Calculated properties

| Compound | Space group | Functional | Power reflection coefficient at 589 nm [%] | Index of refraction at 589 nm | Optical constant k at λ = 589 nm | Index of refraction at 193 nm | Optical constant k at λ = 193 nm |
|---|---|---|---|---|---|---|---|
| InGaCuO4 | Cm | DFT (r2SCAN) | 10.12 | 1.918 | 0.144 | 1.930 | 0.511 |